Task: estimate the r²SCAN shifted to the HSE06 gap result for AgO2Rh (P63/mmc).
Answer: ordinary index no at 589 nm (E ⊥ c) 3.09 and refractive index along the c axis at 589 nm 3.30

Task: estimate the HSE06 result for Se3SnTi (Pnma).
Answer: calculated min. direct gap 0.63 eV, calculated electronic band gap Eg with SOC included 0.58 eV and calculated lowest direct energy gap with spin–orbit effects 0.60 eV

Task: estimate the r2SCAN result for Au4InY2Zn3 (P-4m2).
Answer: D(EF) with spin-orbit interaction 0.45 per eV per atom

Q: What does r2SCAN give for BaNbO6Te (P-31c)?
A: The D(EF) is 0.24 per eV per atom.

Task: estimate the r2SCAN result for Ir2SnZr2 (P4/mbm).
Answer: plasma frequency 3.10 eV, root mean square (RMS) electron velocity on the Fermi surface 6.07 ×10⁵ m/s, electrical resistivity times electron MFP 33.4 ×10⁻¹⁶ Ω m², lowest plasma frequency ωp 2.80 eV, maximum plasma energy ħω_p 3.63 eV and ρλ product along the best axis 26.9 ×10⁻¹⁶ Ω m²

Q: What does r2SCAN give for CoGeNi (Pnma)?
A: The largest magnetic moment from the spin density integrated over an atomic sphere is 1.10 Bohr magnetons and the total energy of the lowest non-AM ordering minus that of the lowest AM ordering is -31 meV per magnetic atom.

Task: estimate the HSE06 result for CuFO3V (P-1).
Answer: calculated band gap 3.41 eV

Task: estimate the r2SCAN result for Heusler Co2MnSb (Fm-3m) (remark: metallic, and in good metals electrons carry most of the heat).
Answer: Pugh's ductility index (B/G) 2.03, compressional wave velocity 5.73 km s⁻¹, shear wave velocity 3.12 km s⁻¹, mean sound speed 3.48 km s⁻¹, Debye temperature (ΘD) 437 K and κL,min 1.2 W m-1 K-1

Q: What does r²SCAN+U give for Cu2IrNiO6 (R3)?
A: The μ0M is 0.12 T and the spin polarization of the density of states at the Fermi level is 100 %.

Task: estimate the r²SCAN shifted to the HSE06 gap result for O8RbS2Y (P-3).
Answer: direct absorption edge (α = 1 μm⁻¹) 7.68 eV, calculated absorption onset energy minus bandgap 0.05 eV, direct absorption edge (α = 10 μm⁻¹) 7.76 eV, coefficient of direct absorption for 589 nm light 0.00 per μm and ideal solar cell efficiency η (thickness L = 0.5 μm, direct absorption) 0.0 %

Q: What does r2SCAN give for CuP2PtSr2 (P-6m2)?
A: The ε″ (interband, 3 eV) is 7.7 and the ε″ (interband, 5 eV) is 6.2.

Q: What does r2SCAN give for BaPt2Sn2 (P4/nmm)?
A: The nearest-neighbour Pt–Sn distance is 2.71 Å and the nearest-neighbour Ba–Pt distance is 3.55 Å.